[rev-vdW-DF2] AlInYLa [F-43m]: elastic stiffness coefficient c44 = 47.20 GPa, νH = 0.300